First-principles data

[r2SCAN+rVV10] clean Ru(0001) surface, surface Ru atom (bonded to H and 9 Ru, and to Si of the adsorbate; 0.1 Å above the adsorbate-free surface's top heavy atom; one of 2 alike) beside reacted SiH2I2 (split into Si (on Ru), 2 × H (on Ru) and 2 × I (on Ru)), adsorption density 0.99 nm⁻² (remark: other products may be lower): bond length Ru-H = 1.85 Å, shortest bond length Ru-Ru = 2.60 Å, longest bond length Ru-Ru = 2.88 Å, bond length Ru-Si (to the adsorbate) = 2.31 Å